Simulation summary

Q: What does LDA give for SrZn₃Al₄ [#123]?
A: The average volume per atom is 18 Å³/atom.

Task: estimate the PET-OMat-S (machine-learned potential) result for rhombohedral NiF₃ [#167].
Answer: average volume per atom 12 Å³/atom